Simulation summary

[PET-OMAD-S (machine-learned potential)] SrPt₃Ga₂ [P6/mmm]: elastic constant C44 = 57.68 GPa, Poisson's ratio (Hill average) = 0.294, longitudinal speed of sound in a polycrystal = 4.193 km/s, transverse speed of sound in a polycrystal = 2.265 km/s, elastic Debye temperature = 287.0 K